AgGaSTe [I212121] was studied in r2SCAN, where its V/N equals 25.7 Å³/atom. NaLiIn2Te4 [I-4] (shear strain of +3% between the [001] and [100] directions) was studied in HISS, where its theoretical direct gap E_g,dir equals 2.421 eV.